First-principles data

[r2SCAN] CuSc6Hf2N9 (R-3m): calculated density = 6.34 g/cc, E_hull (compound itself excluded from the hull) = 27 meV/atom, cohesion energy = 6.59 eV atom⁻¹
[r2SCAN] CaCo3 (Cmcm): calculated density = 5.50 g/cc, E_hull (compound itself excluded from the hull) = 253 meV/atom, cohesion energy = 3.81 eV atom⁻¹, N(EF) = 0.83 per eV per atom
[r2SCAN] La2Zn2O2Te2Se (I-4m2): calculated density = 6.07 g/cc, cohesion energy = 4.74 eV atom⁻¹
[r2SCAN] B37N35 (P3m1): calculated density = 2.18 g/cc, E_hull (compound itself excluded from the hull) = 65 meV/atom, cohesion energy = 6.79 eV atom⁻¹
[r2SCAN+rVV10] Cd8Al11Sn8As27 (I-4m2): calculated density = 4.98 g/cc, cohesion energy = 3.31 eV atom⁻¹, N(EF) = 0.01 per eV per atom
[r2SCAN] MgIn2Al6As8Te (Cmc21): calculated density = 4.21 g/cc, E_hull (compound itself excluded from the hull) = 34 meV/atom, cohesion energy = 3.55 eV atom⁻¹
[r2SCAN+U] Sc7V9O24 (P1): calculated density = 4.35 g/cc, E_hull (compound itself excluded from the hull) = 13 meV/atom
[r2SCAN+rVV10] NaNb8In (P4mm): calculated density = 7.49 g/cc, E_hull (compound itself excluded from the hull) = 35 meV/atom, cohesion energy = 5.81 eV atom⁻¹, N(EF) = 1.11 per eV per atom
[r2SCAN] Al3Si2As3 (Pmn21): calculated density = 3.38 g/cc, E_hull (compound itself excluded from the hull) = 49 meV/atom, cohesion energy = 4.01 eV atom⁻¹
[r2SCAN] L12 TiNi3 (Pm-3m): calculated density = 8.16 g/cc, cohesion energy = 5.11 eV atom⁻¹, N(EF) = 0.185 per eV per atom
[r2SCAN] ScInZr2N2 (P63/mmc): calculated density = 6.64 g/cc, cohesion energy = 6.07 eV atom⁻¹, N(EF) = 0.473 per eV per atom
[r2SCAN] PdHg3 (Cmcm): calculated density = 13.31 g/cc, E_hull (compound itself excluded from the hull) = 119 meV/atom, cohesion energy = 1.40 eV atom⁻¹, N(EF) = 0.35 per eV per atom